Computed values

## SrTi2Nb2O6 (P4/mmm)
DFT-r2SCAN results
ρ_calc: 5.75 g cm⁻³
signed distance to the hull of all other phases (positive above): 28 meV atom⁻¹
atomisation energy per atom: 6.60 eV/atom
total DOS at the Fermi energy: 0.15 per eV per atom

## AgMnP2S6 (C2)
r²SCAN+rVV10 results
ρ_calc: 3.36 g cm⁻³
signed distance to the hull of all other phases (positive above): 9 meV atom⁻¹
atomisation energy per atom: 3.66 eV/atom